When one impact of a neutral 15 eV Ar atom on bare amorphous InGaZnO4 (incident along the normal, aimed at a point 0.1 Å from the middle of the widest gap between the top atoms, on a line that passes 1.13 Å from O 1.8 Å below the top and 1.83 Å from Zn 2.4 Å below the top, slab at 0 K) is calculated with r²SCAN molecular dynamics (remark: not checked against measurements; one trajectory, not a mean; a learned potential made the glass), the number of the slab's bonds left broken (between the atoms that remain, after relaxing) is 3 and the number of new bonds in the slab (between the atoms that remain, after relaxing) is 4. We ran RPBE molecular dynamics on one impact of a neutral 25 eV Ar atom on uncovered Cu(100) substrate (0° incidence along the surface normal, b = 0.95 Å and b = 1.75 Å for two top-layer Cu atoms, Ts = 0 K) (remark: not checked against measurements; one trajectory, not a mean) and found that its number of the slab's bonds left broken is 0.00.